Calculated properties

Task: estimate the rev-vdW-DF2 result for Si3H8* → SiH3SiH2* + SiH3* on Cl-precovered, Si-terminated NiSi2(111) (8.7 Cl/nm²) (supercell area of 1.15 nm²) (remark: not checked against measurements; the surface itself rearranges; the layer rearranges into a higher form than its reference, and a lower one may exist; an adsorbed state may be short-lived).
Answer: energy change of the surface reaction, each species adsorbed on its own 1.37 eV

Q: What does ωB97M-V//r2SCAN+rVV10 give for the reaction AsH3(g) + H* → AsH2* + H2(g) (exchange with a surface group; the two bonds swap partners) at a surface Sn atom next to Ge on H-covered Ge(001)-2×1 (2.56 nm² supercell) (remark: not checked against measurements)?
A: The activation barrier from the adsorbed state is 1.98 eV, the TS energy vs. separated reactants is 1.73 eV, the reverse reaction barrier relative to the adsorbed product state is 2.41 eV and the max(Ej − Ei) over all states i and later states j of the reaction path, including the desorbed state is 1.98 eV.

Task: estimate the LAK on r2SCAN geometries result for an O atom (of a hydroxyl; neighbours Ga at 1.91 Å (which has 5 O), Ga at 1.95 Å (3 O); H at 1.007 Å; 1.01 Å from the defect) at interstitial H (charge -1; as a hydroxyl; nearest metals Ga at 2.4 Å, Ga at 2.5 Å, Ga at 2.6 Å, Ga at 2.6 Å and Ga at 2.9 Å) in amorphous Ga-Zn-O with Ga:Zn = 5:1 (remark: such values missed their lab check; a learned potential made the glass; metals trap two of the electrons; includes a lasting rearrangement of the glass).
Answer: ¹⁷O quadrupole coupling C_Q (eQV_zz/h) 6.69 MHz and electric field gradient asymmetry parameter 0.35

Q: What does HSE06 give for the Fe_Ga-N_i complex in GaN (charge +2, spin 2, about C1 symmetry, nucleus: N with 1 N at 1.18 Å, 1 Fe at 2.04 Å and 1 Ga at 2.24 Å, part of the defect, 2.04 Å from the atom with the most spin) (remark: may be spin-contaminated)?
A: The ¹⁴N HFC principal value Aii (lowest in magnitude) is -3.08 MHz, the ¹⁴N principal hyperfine coupling constant (middle by magnitude) is 5.26 MHz, the ¹⁴N HFC tensor principal value of greatest magnitude is 5.34 MHz and the core-polarization correction to the ¹⁴N Fermi-contact hyperfine coupling is 3.08 MHz.

Q: What does BEEF-vdW on rev-vdW-DF2 geometries give for an ordered monolayer of the alkyne C14H26 (R-C≡CH → RCC* + ½ H2, R = dodecyl) on adsorbate-free Rh(111) surface (remark: this kind of calculation missed its lab check)?
A: The most stable coverage by energy per molecule (among 4.02, 4.6 and 5.36) is 5.36 molecules/nm².

Q: What does HSE06 ΔSCF give for an added Si atom (bonded to 4 O at 1.61 to 1.70 Å; 2.3 Å into the amorphous InGaZn4O7 from the interface) at Si on Zn's site with added H (charge +3; 3.7 Å into the amorphous InGaZn4O7 from the interface) in a stack of amorphous HfO2 on an amorphous InGaZn4O7 substrate (remark: atoms' shifts narrowly missed their lab check; one small model of the interface; includes a wider rearrangement of the stack)?
A: The XPS binding energy of Si 2p from the valence-band edge of amorphous InGaZn4O7, with single-line calibration to experiment is 100.72 eV.

Task: estimate the LAK on r2SCAN geometries result for an O atom (bonded to 1 Ga and 2 Zn; 2.40 Å from the defect) at an O vacancy holding two H (charge 0; as two H on metals; the missing O was bonded to 1 Ga and 3 Zn; nearest metals Ga at 1.6 Å, Zn at 2.1 Å, Zn at 2.2 Å, Zn at 2.7 Å and Zn at 3.4 Å) in In-Ga-Zn oxide (amorphous, 1:3:6 metal atomic ratio) (remark: such values missed their lab check; a learned potential made the glass).
Answer: ¹⁷O quadrupole coupling C_Q (eQV_zz/h) 5.87 MHz

Q: What does rev-vdW-DF2 give for ZnO(10-10)-supported Bi_4 (clean surface, wurtzite phase) (no reaction with the surface) (remark: the same calculation in r2SCAN+rVV10 missed its lab check)?
A: The energy of the heaped or upright form relative to the flat-lying form is 0.13 eV.

Q: What does HISS + one-dimensional multiphonon theory with HSE06 coupling give for the V_In-F_i complex in bixbyite In2O3 (at the In site with 6 O neighbors (average distance 2.19 Å), spin moment 2 μB in the 0 charge state and 1 μB in the -1 charge state) (remark: the same atoms are lower as another defect; one charge is never the lowest (negative U); the host also self-traps holes; from an extrapolated curve; other routes probably dominate; such values missed their lab check badly, and real capture can be far faster)?
A: The direct MPE hole capture cross section at 300 K (initial charge -1) is 4.8e-16 cm².

Task: estimate the LAK on r2SCAN geometries result for a Ga atom (with a share of the trapped electrons; neighbours O at 1.93, 1.94, 2.02 and 2.04 Å; nearest metal In at 2.80 Å; 3.29 Å from the defect) at interstitial H (charge -1; as a hydroxyl; nearest metals Ga at 2.5 Å, In at 2.7 Å, In at 2.8 Å, In at 3.0 Å and In at 3.1 Å) in amorphous In-Ga-O with In:Ga = 2:1 (remark: such values missed their lab check; a learned potential made the glass; it may ionize in a larger cell; metals trap two of the electrons, and in HSE06 such forms are almost never as stable as charge +1; includes a lasting rearrangement of the glass; the sign means little, as η is near 1).
Answer: ⁷¹Ga quadrupole coupling constant (C_Q) -9.3 MHz and electric field gradient asymmetry parameter 0.97

Q: What does PBEsol on r2SCAN geometries give for Rh diffusing by the vacancy mechanism in ZrN in Fm-3m, No. 225 (occupying the Zr lattice site, associated with a missing Zr atom) (remark: the same calculation in r2SCAN missed its lab check)?
A: The Q at fixed vacancy concentration is 2.63 eV.

Q: What does r2SCAN ΔSCF on r2SCAN+rVV10 geometries give for a surface Ge atom (bonded to 3 Ge, and to Ta of the adsorbate; 0.2 Å below the adsorbate-free surface's top heavy atom) beside the adsorbed product of the step Ta(NMe2)5 → Ta(NMe2)4* + NMe2* on bare Ge(100) in the p(2×2) buckled-dimer reconstruction (at a coverage of 0.78/nm²) (remark: its lab check passed, but had no case like this; a 3p hole stands in for the 3d one; the product may have lower forms)?
A: The Ge 3d5/2 core ionization energy (relative to the vacuum level of the surface with no adsorbate, calibrated using one experimental peak) is 33.60 eV, the ΔBE(Ge 3d5/2) vs. the substrate peak is -0.20 eV, the Ge 3d5/2 CLS in the initial-state approximation, relative to the substrate peak is -0.22 eV and the final-state term of ΔEB(Ge 3d5/2) relative to the substrate peak is 0.02 eV.

Q: What does r2SCAN give for a Cd_Ti center in antiferrodistortive SrTiO3 (μ_tot(q = -1) = 1 μB, μ_tot(q = -2) = 0 μB) (remark: one charge is never the lowest (negative U); one charge would lose its carrier to a band; depends on the cell's size; the host itself traps this carrier about as well; may include a distortion of the host itself; this method missed its lab check)?
A: The (2-/1-) thermodynamic transition level above the valence band edge is -0.01 eV and the (2-/1-) thermodynamic transition level below the conduction band edge is 2.31 eV.

Task: estimate the LDA result for a parallel bilayer of MgBr2 on ZrSe2 sliding from AbC AbC to AbC BcA stacking (sites lettered from the bottom, anions in capitals, strained to a common lattice) (remark: not checked against measurements).
Answer: τ_max for interlayer sliding out of AbC AbC stacking 353 MPa

Task: estimate the ωB97M-V/SMD//B3LYP-D4 result for HF-induced splitting of WO2(OH)-OWO2OH (WO3 model cluster) at its W–O bond under aqueous conditions (6 additional explicit H₂O, etchant at 1 mol L⁻¹, path starting with binding of the new group at the metal center) (remark: this method missed its lab check; includes the metal's uptake of water; the metal may hold too few waters; forms with a further bridge, which can be much lower, were left out).
Answer: Gibbs free energy of the product complex relative to the separated reactants at 25 °C -61.5 kJ mol⁻¹

Task: estimate the HSE06-D3(BJ)//r2SCAN+rVV10 with a CCSD(T) cluster correction result for the etch step (*Si)(*SiH)2Si(OH) + H2O(g) + NH3(g) → (*SiH)2Si(OH)2 + *SiH + NH3(g) (H2O breaking the Si-Si back bond, with NH3 as the proton's relay) on Si(110), with one H on each top Si atom (1.25 nm² cell) (remark: r2SCAN+rVV10 missed its lab check on barriers; a higher saddle may lie on the way; the saddle covers only a later part of the step).
Answer: energy barrier from the adsorbed reactants to the transition state 1.76 eV and ETS (relative to separated reactants) 0.97 eV